First-principles data

c-elemental silicon, sulfur–zinc defect pair (S<sub>Si</sub>–Zn<sub>Si</sub>), net charge +1, electron spin 1/2, roughly Cs local symmetry
functional: r2SCAN on HSE06 geometries
remark: probably depends on the cell's size
net spin on all the S atoms: 0.01 electrons
net spin on all the Si atoms: 0.90 electrons
net spin on all the Zn atoms: 0.09 electrons